{"formula": "hexagonal CsVCl3 (11-20)", "case": "t_film = 14.4 Å", "xc": "r2SCAN+rVV10", "remark": "not the ground state", "largest local spin magnetic moment μ_spin [Bohr magnetons]": 2.618}
{"formula": "AgInHfS4", "sg": "Imma", "case": "neutral silver antisite on the hafnium site, 56-atom supercell, elemental reference states", "xc": "MS-B86bl", "remark": "doubtful: it includes the strain energy of another functional's geometry", "defect formation energy [eV]": 6.22}
{"formula": "MnAl2Ge", "case": "(001) slab, thickness ≈ 8 Å, indices referred to the ordered cell, Tl substituted for the outermost Al", "xc": "MS1", "WF [eV]": 3.64}
{"formula": "Sr2PtNi3Ge4", "sg": "P-4m2", "case": "neutral native strontium interstitial, 30-atom supercell, elemental reference states", "xc": "DFT-HSE06", "remark": "doubtful: it includes the strain energy of another functional's geometry", "defect formation energy [eV]": 3.35}
{"formula": "GaBPAs", "sg": "R3m", "case": "substitutional tin impurity at the gallium site, ε_biaxial = -1.2%, strain plane (0001) in the ordered-cell basis, doping level 1/7", "xc": "DFT-HSE06", "calculated widest band gap in the vicinity of the Fermi level [eV]": 0.865, "calculated highest occupied to lowest unoccupied eigenvalue gap [eV]": 0.000}
{"formula": "V2Pd", "sg": "P4/nmm", "xc": "PBEsol+DMFT", "largest long-lived d-shell local moment in the paramagnetic state [Bohr magnetons]": 0.287, "max. instantaneous d moment [Bohr magnetons]": 1.956, "quasiparticle mass enhancement": 1.274}
{"formula": "GaBSi4P2", "sg": "I-4", "xc": "PET-OMat-S+D3(BJ) (machine-learned potential)", "isotropic shear modulus μ (Hill approximation) [GPa]": 64.97, "Hill-averaged Young's modulus [GPa]": 160.0, "ω_max(Γ) of the simulation cell [cm⁻¹]": 688.1, "mixing energy relative to BSi2P and GaSi2P in the I-42d structure [meV per atom]": 58.30, "polycrystalline Poisson's ratio ν (Hill average)": 0.231, "Vickers hardness (empirical model) [GPa]": 9.810}
{"formula": "WMoS3Se", "sg": "Imm2", "case": "neutral tungsten vacancy, 24-atom supercell, elemental reference states", "xc": "rVV10", "defect formation energy [eV]": 4.43}
{"formula": "Sr2Al3Sn", "sg": "R-3m", "case": "substitutional calcium impurity at the strontium site, site fraction 1/8", "xc": "DFT-r2SCAN", "electronic DOS in a window of about ±0.4 eV centered on the Fermi energy [states/eV per atom]": 0.385}
{"formula": "Cd2SeTe", "sg": "Cm", "xc": "DFT-r2SCAN", "length of lattice vector a [Å]": 30.33, "lattice constant b [Å]": 4.493, "unit-cell parameter c [Å]": 7.764, "β angle of the conventional unit cell [°]": 104.8}
{"formula": "ZrW2MoN2 (110)", "sg": "P4mm", "case": "t_film = 6.4 Å", "xc": "DFT-r2SCAN", "mean distance to the closest neighbouring atom [Å]": 2.153, "film thickness measured between the outermost atomic centers [Å]": 4.726, "shortest interatomic distance [Å]": 1.990}
{"formula": "Sc2HfN3", "sg": "P-3m1", "case": "substitutional phosphorus impurity at the nitrogen site (next to 3 Hf and 3 Sc), site fraction 1/12", "xc": "DFT-r2SCAN", "electronic DOS in a window of about ±0.4 eV centered on the Fermi energy [states/eV per atom]": 0.181}
{"formula": "Zr3AgZn2", "sg": "P4/mmm", "case": "substitutional niobium impurity at the zirconium site (13-fold site), site fraction 1/12", "xc": "DFT-r2SCAN", "remark": "doubtful: it includes the strain energy of another functional's geometry", "substitutional energy [eV]": 0.76}
{"formula": "V2Ru3", "sg": "I4/mmm", "case": "substitutional manganese impurity at the vanadium site, site fraction 1/10", "xc": "PET-OMat-S (machine-learned potential)", "substitutional energy [eV]": 0.63}
{"formula": "CaTiF6", "sg": "R-3m", "xc": "DFT-HSE06", "V/N [Å³ per atom]": 12.3}
{"formula": "HgHI", "sg": "P1", "case": "2D sheet, 2-layer", "xc": "rMGGAC", "CBM depth below vacuum [eV]": 3.81}